Formula	Symmetry	Case	Theory	Remark	Result
Ag2HgGeSe4	I-4	(110) surface	DFT-r2SCAN	on (110), next to Hg and Se	dissociative adsorption barrier of gas-phase H2 (r2SCAN) 0.823 eV; r2SCAN E_act for H2_ads dissociation 0.88 eV; r2SCAN transition-state energy for H2 dissociation 0.82 eV; dissociative chemisorption energy of H2 with fragments on neighbouring sites at the r²SCAN level 0.23 eV
Nd2Cd7	P-3m1	-	DFT-r2SCAN	-	compression modulus 59 GPa